SrPb₅Se₆ (space group No. 12) / GGA-PBEsol / bulk modulus: 52 GPa
Ba₂LaZrO₆ (space group No. 12) / MACE-MPA-0 (machine-learned potential) / bulk modulus: 92 GPa